Q: What does harmonic phonons (r²SCAN+U, with PBEsol+U's Born charges) give for Ba1 Mn2 O7 Si2 (C2/c)?
A: The lowest optical phonon at Γ (negative if imaginary) by r2SCAN+U is 56 cm⁻¹, the highest phonon at Γ without the LO shift by r2SCAN+U is 1011 cm⁻¹, the lowest phonon among the waves that double the cell (negative if imaginary) by r2SCAN+U is 33 cm⁻¹, the most imaginary phonon (negative, or 0 if there is none) by r2SCAN+U is 0 cm⁻¹, the top of the phonon spectrum by r2SCAN+U is 1024 cm⁻¹ and the mean phonon frequency by r2SCAN+U is 412 cm⁻¹.

Task: estimate the harmonic phonons (r²SCAN+U, with PBEsol+U's Born charges) result for Mn5 O8 (C2/m).
Answer: lowest optical phonon at Γ (negative if imaginary) by r2SCAN+U 175 cm⁻¹, mean phonon frequency by r2SCAN+U 400 cm⁻¹, zero-point energy by r2SCAN+U 74.3 meV per atom, top of the phonon spectrum by r2SCAN+U 718 cm⁻¹ and harmonic heat capacity per volume at 298 K by r2SCAN+U 2.861 MJ/(m³·K)

Q: What does harmonic phonons (r²SCAN+U, with PBEsol+U's Born charges) give for Fe2 O9 S2 (C2/m)?
A: The lowest optical phonon at Γ (negative if imaginary) by r2SCAN+U is 13 cm⁻¹, the highest phonon at Γ without the LO shift by r2SCAN+U is 1208 cm⁻¹, the lowest phonon among the waves that double the cell (negative if imaginary) by r2SCAN+U is -15 cm⁻¹, the most imaginary phonon (negative, or 0 if there is none) by r2SCAN+U is -18 cm⁻¹ and the top of the phonon spectrum by r2SCAN+U is 1271 cm⁻¹.

Q: What does harmonic phonons (r²SCAN+U, with PBEsol+U's Born charges) give for Ag2 Mn1 Ni1 O4 (P2/c)?
A: The lowest optical phonon at Γ (negative if imaginary) by r2SCAN+U is 83 cm⁻¹, the highest phonon at Γ without the LO shift by r2SCAN+U is 641 cm⁻¹, the lowest phonon among the waves that double the cell (negative if imaginary) by r2SCAN+U is 32 cm⁻¹, the most imaginary phonon (negative, or 0 if there is none) by r2SCAN+U is 0 cm⁻¹, the top of the phonon spectrum by r2SCAN+U is 668 cm⁻¹ and the mean phonon frequency by r2SCAN+U is 334 cm⁻¹.

Q: What does harmonic phonons (r²SCAN+U, with PBEsol+U's Born charges) give for Ruddlesden–Popper Sr3V2O7 (I4/mmm)?
A: The lowest optical phonon at Γ (negative if imaginary) by r2SCAN+U is 84 cm⁻¹, the highest phonon at Γ without the LO shift by r2SCAN+U is 714 cm⁻¹, the lowest phonon among the waves that double the cell (negative if imaginary) by r2SCAN+U is -600 cm⁻¹, the most imaginary phonon (negative, or 0 if there is none) by r2SCAN+U is -600 cm⁻¹ and the top of the phonon spectrum by r2SCAN+U is 789 cm⁻¹.

Q: What does r²SCAN+U, harmonic give for Cr1 O6 Zr2 (P-1)?
A: The lowest optical phonon at Γ (negative if imaginary) by r2SCAN+U is 74 cm⁻¹, the highest phonon at Γ without the LO shift by r2SCAN+U is 776 cm⁻¹, the lowest phonon among the waves that double the cell (negative if imaginary) by r2SCAN+U is -35 cm⁻¹, the most imaginary phonon (negative, or 0 if there is none) by r2SCAN+U is -35 cm⁻¹ and the top of the phonon spectrum by r2SCAN+U is 797 cm⁻¹.

Q: What does r²SCAN+U, harmonic give for Ni4 O12 P3 (P21/c)?
A: The lowest optical phonon at Γ (negative if imaginary) by r2SCAN+U is 63 cm⁻¹, the highest phonon at Γ without the LO shift by r2SCAN+U is 1130 cm⁻¹, the lowest phonon among the waves that double the cell (negative if imaginary) by r2SCAN+U is 31 cm⁻¹, the most imaginary phonon (negative, or 0 if there is none) by r2SCAN+U is 0 cm⁻¹, the top of the phonon spectrum by r2SCAN+U is 1133 cm⁻¹ and the mean phonon frequency by r2SCAN+U is 466 cm⁻¹.

Q: What does harmonic phonons (r²SCAN+U, with PBEsol+U's Born charges) give for Fe4 O5 (I4/m)?
A: The lowest optical phonon at Γ (negative if imaginary) by r2SCAN+U is 84 cm⁻¹, the highest phonon at Γ without the LO shift by r2SCAN+U is 548 cm⁻¹, the lowest phonon among the waves that double the cell (negative if imaginary) by r2SCAN+U is -309 cm⁻¹, the most imaginary phonon (negative, or 0 if there is none) by r2SCAN+U is -309 cm⁻¹ and the top of the phonon spectrum by r2SCAN+U is 600 cm⁻¹.

Q: What does harmonic phonons (r²SCAN+U, with PBEsol+U's Born charges) give for Fe4 Mg3 O24 V6 (P-1)?
A: The lowest optical phonon at Γ (negative if imaginary) by r2SCAN+U is -60 cm⁻¹, the highest phonon at Γ without the LO shift by r2SCAN+U is 1002 cm⁻¹, the lowest phonon among the waves that double the cell (negative if imaginary) by r2SCAN+U is -72 cm⁻¹, the most imaginary phonon (negative, or 0 if there is none) by r2SCAN+U is -72 cm⁻¹ and the top of the phonon spectrum by r2SCAN+U is 1027 cm⁻¹.